| formula | symmetry | functional | remark | result |
|---|---|---|---|---|
| HfMn2P2 | I4/mmm, no. 139 | SevenNet-l3i5 (machine-learned potential) | doubtful: it relaxed to a cell whose proportions differ from the given one's by over 8% | G_VRH 45.30 GPa; VRH-averaged elastic modulus E 127.2 GPa; elastic tensor component C11 282.2 GPa; elastic tensor component C12 213.4 GPa; elastic tensor component C13 174.8 GPa; elastic tensor component C33 308.5 GPa |
| BTl3Al3Sb7 | R3m, no. 160 | SevenNet-l3i5 (machine-learned potential) | - | incompressibility 41 GPa |
| ScGaAl2As4 | C2/m, no. 12 | HSE06 | - | computed electronic band gap 0.00 eV |
| Zn5OTe4 | I-4, no. 82 | SevenNet-0 (machine-learned potential) | - | E_form -0.58 eV per atom |